Within r2SCAN, neutral antisite rhodium on the niobium sublattice (Rh_Nb) in ZnRh2Nb (I4/mmm, no. 139) (32-site supercell, all Δμ = 0 relative to the elemental phases) is found to have a formation energy of 1.48 eV.